HgCd3S2Se2 (R3m, #160), +2.25% shear deformation between [0001] and [11-20] by PET-OMat-S (machine-learned potential) => min. optical phonon freq. at Γ (imag. as negative) 22.70 cm⁻¹
TiZrSi (I4/mmm, #139), under biaxial strain of +1.2% in the (001) plane by HSE06 hybrid DFT => min. optical phonon freq. at Γ (imag. as negative) 140.5 cm⁻¹
Si2CN4 (Aea2, #41), ε_[100] = +1.2%, uniaxial by DFT (PBEsol) => min. optical phonon freq. at Γ (imag. as negative) 96.52 cm⁻¹
Sc2O2Se (P-3m1, #164) by vdW-DF3-opt2 => min. optical phonon freq. at Γ (imag. as negative) 149.5 cm⁻¹